Computed values

With r2SCAN+rVV10, we obtain for O$_{3}$ on the Si$_{0.5}$Ge$_{0.5}$(100) surface bearing OH on Si and H on Ge of every dimer in the alternate-side configuration (molecularly adsorbed at 0.82 per nm²) (remark: the gap nearly closes, so it's sensitive to the cell and method; one random arrangement of the alloy; at best metastable, as a reacted form is lower in r2SCAN+rVV10; a bond of the surface opens) an energy cost of deforming the surface to its adsorbed geometry of 3.05 eV, an adsorbate contribution to the deformation energy of 2.06 eV, an interaction energy of the strained adsorbate and surface in the distortion/interaction analysis of -6.30 eV, a nonlocal vdW term of the adsorption energy of -0.18 eV, a ZPE change on adsorption of 0.04 eV and a largest harmonic wavenumber of the adsorbed species of 882 cm-1.

Calculations on an interstitially incorporated O$_{2}$ molecule in amorphous InGaZnO$_{4}$ prepared by melt quenching at 3 K/ps (E$_{F}$ = E$_{C}$, O$_{2}$ gas reference) with DD-PBE0 (remark: a learned potential made the glass; not checked against measurements, and a related check on crystals missed; without dispersion) yield a s.d. of the q = 0 defect formation energy (DFE) among sites next to voids of 0.21 eV, a s.d. of the q = -1 defect formation energy (DFE) among sites next to voids of 0.21 eV and a s.d. of the q = -2 defect formation energy (DFE) among sites next to voids of 0.31 eV.

Calculations on a Sb monomer at a close-packed step on Mo(110) with r2SCAN+rVV10 (remark: the slab's magnetism may be an artefact) yield a relative energy of the lower-edge step site (terrace = 0) of -0.504 eV.

With HSE06, we obtain for Si$_{3}$N$_{4}$ on (001)-oriented silicon (interface #1) (remark: one small model of the interface; this method missed its lab check) a hole barrier from Si into amorphous Si$_{3}$N$_{4}$ (VBM of Si minus VBM of amorphous Si$_{3}$N$_{4}$) of 1.51 eV and a CBO, CBM of a-Si$_{3}$N$_{4}$ minus CBM of Si of 1.81 eV.